Compound; Space group; Theory; Result
cubic Al3Cu8Ti5; Pm-3m, cubic; r²SCAN; volume 13.7 Å³ per atom
TcMn2C; Cmcm; r²SCAN; computed band gap 0.00 eV